DFT (PBEsol) gives Sr3Zr2O7 (Ruddlesden-Popper) ((001) film at -2% biaxial strain, space group Cmc21, the ideal Ruddlesden-Popper cell's axes a ≤ b, single domain at 0 K and fixed strain) (remark: not checked against measurements) a smallest eigenvalue of the static dielectric tensor of 20.4, a middle eigenvalue of the static dielectric tensor of 29.0 and a largest principal static dielectric constant of 34.2. HSE06 hybrid DFT gives an oxygen vacancy defect complexed with a substitutional aluminum impurity at the silicon site in quartz (silicon dioxide) [#154] (lowest-energy configuration for each charge state) (remark: energies and stresses disagree on it; not checked against measurements) a trace of the relaxation volume tensor for q = -1, E_F at the VBM of 4.9 Å3 and a relaxation volume in charge state -1 with the Fermi level at the conduction band minimum of -12.0 Å3. r2SCAN meta-GGA gives interstitial C in CuAu-ordered GaAlAs2 [P-4m2] (an ordered alloy) a QTAIM charge of the C atom with the defect in the +1 charge state of -1.73 e, a QTAIM charge of the C atom with the defect in the 0 charge state of -1.78 e, a QTAIM charge of the C atom with the defect in the -1 charge state of -2.00 e and a QTAIM charge of the C atom with the defect in the -2 charge state of -2.02 e. HSE06 on r²SCAN geometries predicts that an O atom (bonded to 3 Ga at 1.81 to 1.90 Å) (the lower in coupling of 2 such) in Ga2O3 (amorphous) (sample 1, generated by quenching, no defect introduced) (remark: such values missed their lab check; a learned potential made the glass) has a C_Q (e²qQ/h) of ¹⁷O of 5.51 MHz. r2SCAN meta-GGA predicts that a Zn atom (bonded to 5 O at 2.02 to 2.37 Å) in amorphous 1:3:2 indium-gallium-zinc oxide (sample 5, generated by quenching, no defect introduced) (remark: such values missed their lab check; a learned potential made the glass) has a C_Q(⁶⁷Zn) of 19.2 MHz and a η (EFG) of 0.47. ωB97M-V//PBE0-D3(BJ) gives the gas-phase reaction SiBr3N(CH3)2 → SiBr3NCH3 + CH3 a reaction enthalpy Δ_rH at T = 298 K of 363.6 kJ mol⁻¹. r2SCAN meta-GGA predicts that a substitutional boron impurity at the carbon site complexed with a substitutional boron impurity at the carbon site in 3C-carborundum (lowest-energy configuration for each charge state) (remark: not checked against measurements) has an Ω_rel at q = 0 of 8.9 Å3, a lowest (most negative or least positive) strain derivative of the formation energy among defect orientations, (001) biaxial tension, q = 0 of -240 meV/%, a maximum dE_f/dε over defect orientations for biaxial tensile strain in the (001) plane, charge state 0 of -30 meV/%, a rate of change of the formation energy with uniaxial-stress tensile strain along [110], q = 0, lowest value over orientations of -135 meV/% and a maximum ∂E_form/∂ε over orientations, uniaxial tension along [110] with lateral relaxation, charge state 0 of 103 meV/%. r²SCAN on r²SCAN+rVV10 geometries predicts that the Hf_Nb defect at the (11-20) 180° domain wall in R3c LiNbO3 (on the Y wall with the defect in charge state -1 at (0, 0, 0) of the paraelectric parent's rhombohedral cell, one defect every 82 Å² of wall) (remark: not checked against measurements; uncorrected for its images' field, which can attract the wall) has an E_a for the wall step through the defect, easier direction of 0.141 eV, a migration barrier for the domain-wall step through the defect, harder direction of 0.142 eV, an overall migration barrier of the domain wall past the defect in the easier direction of 0.308 eV and an overall activation energy for the domain wall to cross the defect, harder direction of 0.308 eV. HSE06 on r²SCAN geometries gives an O atom (bonded to 1 In and 3 Zn; 3.88 Å from the defect) at an O vacancy (charge 0; the missing O was bonded to 1 In, 1 Ga and 1 Zn; nearest metals In at 1.6 Å, Ga at 1.6 Å, Zn at 2.7 Å, Zn at 3.1 Å and Ga at 3.4 Å) in InGaZnO4 (amorphous) (remark: such values missed their lab check; a learned potential made the glass) a C_Q (e²qQ/h) of ¹⁷O of -1.15 MHz. RPBE//r²SCAN+rVV10 predicts that the reaction GaCl3(g) → GaCl2* + Cl* (dissociative adsorption) at two neighbouring atoms of a step's edge (bare Si and bare Si) on stepped Si(001)-(2×1) with nonrebonded SB steps, H-terminated except at the reaction site (in-plane supercell area 4.73 nm²) (remark: r2SCAN+rVV10 missed its lab check on barriers; a barrierless path may exist; a higher saddle may lie on the way; a spin crossing wasn't calculated; the saddle covers only a later part of the step) has an activation barrier from the start of the path of -0.04 eV, a relative energy of the transition state (zero = separated reactants) of -1.42 eV, an E_a,rev of 0.40 eV and an overall energy barrier (largest rise from any state to a later one) of 0.00 eV. r²SCAN+rVV10 gives the etch step (*Ge)SiCl3 → *GeCl + SiCl2(g) (SiCl2 leaving; once the site has reacted with 2 Cl2) on Cl-covered Si0.5Ge0.5(100) surface (2×1, 1 Cl on each dimer atom) (at the Si that starts bonded to Cl at 2.07, Cl at 2.07, Cl at 2.08, Cl at 2.69 and Ge at 2.55 Å, whose 2.07 Å bond breaks, whose 2.55 Å bond breaks, 1.22 nm² cell) (remark: includes the strain of a crowded layer; its k-points omit Γ, so the gap may be too wide; may include the relief of strain in an etched pit; one random arrangement of the alloy; other bonds change too) an E_HOMO − E_vac of the slab (after the step, any gaseous product desorbed) of -6.45 eV and a slab LUMO energy vs. vacuum after reaction, with any gas-phase product removed of -4.91 eV. HSE06 (relaxed in HSE06) gives V_O in a-In-Zn-O (In:Zn = 2:1) (remark: a learned potential made the glass; not checked against measurements; the RPA puts such levels lower in energy; some of its traps are shallow in r2SCAN, and may ionise in a larger cell) a standard deviation over samples of the +2/0 transition level, between each charge's most stable site of 0.15 eV. ωB97M-V//ωB97X-D3(BJ) predicts that gaseous RuMe4 (name: tetramethylruthenium) has a Ru 4d contribution to the orbital occupied by the extra electron at the optimized anion geometry of 60 %, a C 2p contribution to the orbital occupied by the extra electron at the optimized anion geometry of 27 %, a H 1s contribution to the orbital occupied by the extra electron at the optimized anion geometry of 6 %, a C 2s contribution to the orbital occupied by the extra electron at the optimized anion geometry of 4 % and a root-mean-square (RMS) radius of the orbital occupied by the extra electron in the geometry-optimized anion of 1.8 Å. transition-state theory on ωB97M-V//r²SCAN+rVV10 gives methoxo(methyl)bis(methylcyclopentadienyl)hafnium adsorbed on a full inhibitor layer of acetic acid (bound by AcOH + OH* → C2H3O2* + H2O; 6.7 per nm²), less one molecule per cell, on amorphous HfO2 with 6.7 OH per nm² (1.19 nm² cell) (remark: not checked against measurements; one patch of a glass that a learned potential made; with estimated vibrations) a molecular desorption activation energy from the local Arrhenius slope at 250 °C of 0.76 eV, a log10(k_des/s⁻¹) for molecular desorption at 150 °C of 9.6, a log10(k_des/s⁻¹) for molecular desorption at 250 °C of 11.4 and a log10(k_des/s⁻¹) for molecular desorption at 350 °C of 12.6. RPBE on r²SCAN+rVV10 geometries predicts that single Mn atom on free-standing monolayer 1H-WSe2 with a single W vacancy (remark: not checked against measurements; leaving the opening costs more; this method shows no barrier at that structure) has an E_a for penetration of the sheet from above, from the landing site of -0.13 eV and a through-layer migration barrier for an atom landing on the lower face, relative to its landing site of -0.12 eV. r²SCAN-D4//ωB97X-D3(BJ) gives the gas-phase dissociative ionization e⁻ + Fe(CO)3(NMe3) → Fe(CO)2(NMe3) + CO⁺ + 2 e⁻ (remark: not checked against measurements) a thermochemical threshold at 0 K of 15.69 eV.